{"formula": "hydroxylated m-HfO2(-111) surface with terminal OH, bridging OH and H2O coverages of 2.3, 2.3 and 2.3 nm⁻²", "case": "F atom (in C4F5; bonded to C; F-C 1.36 Å; one of 3 alike) of reacted hexafluorobutadiene (split into F (on Hf) and C4F5 (on O)), coverage 0.76 per nm²", "xc": "r2SCAN ΔSCF on r2SCAN+rVV10 geometries", "remark": "not checked against measurements; other products may be lower", "core-level F 1s binding-energy shift (relative to F bonded to C in gaseous C4F6, a weighted mean over 6 such atoms) [eV]": -2.36, "initial-state part of the F 1s shift (relative to F bonded to C in gaseous C4F6, a weighted mean over 6 such atoms) [eV]": -1.20, "final-state (screening) part of the F 1s shift (relative to F bonded to C in gaseous C4F6, a weighted mean over 6 such atoms) [eV]": -1.16}
{"formula": "amorphous InZnO_x (In/Zn = 5/1)", "case": "O atom (bonded to 3 In and 1 Zn; 2.74 Å from the defect) at interstitial H (charge -1; as a hydroxyl; nearest metals Zn at 2.6 Å, In at 2.6 Å, In at 2.7 Å, In at 2.8 Å and In at 2.8 Å)", "xc": "HSE06 on r2SCAN geometries", "remark": "such values missed their lab check; a learned potential made the glass; it may ionize in a larger cell; metals trap two of the electrons, and in HSE06 such forms are almost never as stable as charge +1; includes a lasting rearrangement of the glass", "quadrupole coupling C_Q of ¹⁷O [MHz]": 2.73}
{"formula": "(211) twin boundary in θ-CuAl2 with Mo at the Cu site", "case": "1.36 solute atoms per nm²", "xc": "r2SCAN + Landauer transport", "remark": "this method missed its lab check on pure metals' clean boundaries; may include another fault beside the boundary; may not be converged", "specific resistance added to the clean boundary's [fΩ m²]": 0.138, "specific resistance [fΩ m²]": 1.05, "mean electron reflection probability [%]": 50.0, "Landauer conductance per area [×10¹⁵ S/m²]": 0.4758}
{"formula": "bare (110) surface of RuAl", "case": "ordered monolayer of the thiol C6H5F9S (R-SH → RS* + ½ H2, R = 1H,1H,2H,2H-perfluorohexyl), 2.28 molecules per nm², 2 per cell", "xc": "r2SCAN+rVV10 on rev-vdW-DF2 geometries", "remark": "this kind of calculation missed its lab check; r2SCAN+rVV10's magnetism here may be an artefact; such changes were mostly too negative", "change in work function on coating [eV]": -0.06}
{"formula": "α-GeSe", "sg": "Pnma", "case": "interstitial Si", "xc": "r2SCAN+rVV10", "remark": "this charge state isn't settled", "distance from the Si atom to its nearest neighbour, Se (charge -2) [Å]": 2.24}
{"formula": "S3 Se1 Zn4", "sg": "No. 215", "case": "Al_i center, an ordered alloy", "xc": "G0W0 from r2SCAN + r2SCAN relaxation energies", "remark": "a lower state may be missing; an unsure finite-size correction; the host's gap may be too narrow; the guest may have taken a host atom's site; not converged with the cell's size; not checked against measurements", "transition level above valence band (+3/+1) [eV]": 1.94}
{"formula": "Si(110) with singly terminated top-layer atoms (2.4 per nm² carrying F instead of H, any others keeping H)", "case": "recoil ejection of SiF from the surface, kick along the outward normal to the group SiF as a whole, which has 3 Si-Si bonds to the surface and whose Si lies 1.31 Å below the highest atom, 1.25 nm² cell at 0 K, one trajectory after a recoil of 10.07 eV", "xc": "r2SCAN molecular dynamics", "kinetic energy of the SiF along the normal (at 92.09 fs) [eV]": 1.06, "kinetic energy of the SiF along the normal (at 119.09 fs) [eV]": 0.71}
{"formula": "a-SiO2 with 2.1 OSiMe3/nm² and 2.1 OH/nm²", "case": "etch step (*O)3Si(OSi(CH3)3) + HF(g) + H2O(g) → (*O)3SiF + H2O(g) + Si(CH3)3(OH)(g) (HF replacing OSi(CH3)3, with H2O as the proton's relay), at the Si that starts bonded to O at 1.59, O at 1.61, O at 1.65 and O at 1.65 Å, whose 1.59 Å bond breaks, 1.45 nm² cell", "xc": "HSE06-D3(BJ)//r2SCAN+rVV10", "remark": "one patch of a glass that a learned potential made; one site of one small amorphous model", "calculated gap of the thin slab with its surface states (before the step) [eV]": 6.50, "highest occupied level of the slab (before the step, relative to vacuum) [eV]": -7.68, "lowest unoccupied level of the slab (before the step, relative to vacuum) [eV]": -1.18}
{"formula": "Al_W in a-W2N", "case": "mean over sites", "xc": "r²SCAN", "remark": "not checked against measurements; a learned potential made the glass; some hops end in hardly any well; sites were chosen for an easy hop of the host's atom", "activation energy of the vacancy hop relative to W's own (barrier difference less binding) [eV]": -0.84}
{"formula": "B-Nb2O5", "case": "Ba_Nb center", "xc": "HSE06", "distance from the Ba atom to its nearest neighbour, O (charge -1) [Å]": 2.44, "displacement of the Ba atom from the lattice site (charge -1) [Å]": 0.56, "distance from the Ba atom to its nearest neighbour, O (charge -3) [Å]": 2.44, "displacement of the Ba atom from the lattice site (charge -3) [Å]": 0.50}
{"formula": "cubic BAs", "case": "As_B–H_i pair, charge -1, C3v symmetry, local vibrational mode: the highest of 2, mainly a stretch of As-H", "xc": "r²SCAN", "share of the mode's kinetic energy (on the defect's H)": 0.99, "angle of the motion from a ⟨111⟩ direction (for the defect's H) [degrees]": 0}
{"formula": "uncovered MgO(100)", "case": "gain peak (mostly the C-H stretch of CH3 bonded to N; the 2nd highest in wavenumber of 3 such) in the infrared difference spectrum (after less before, reacting groups only, field normal to the surface, 20 cm-1 line width) of the step SiMe3(NMe2) → SiMe3* + NMe2*, 1.4 nm² cell", "xc": "r2SCAN+rVV10", "remark": "not checked against measurements; the product may have lower forms", "infrared intensity gained (per cell, as that of one line of the same height) [km/mol]": 160}